First-principles data

Ag5Nb2Pd3Pt2 (Cm) / r2SCAN / energy of formation -0.2 eV per atom
TaWMo3S10 (Cm), sheet, 1 layer / r2SCAN+D3(BJ) / energy of formation -1.0 eV per atom
Mg2Pd2Sc (P-3m1) / HSE06 (remark: doubtful: it includes the strain energy of another functional's geometry) / energy of formation -0.7 eV per atom
N3O2Zr8 (C2/m) / WC (remark: doubtful: it includes the strain energy of another functional's geometry) / energy of formation -1.9 eV per atom